According to r²SCAN+rVV10, tetragonal K2Ga3 [I4/mmm] has a magnetization M of 0.00 μ_B/atom.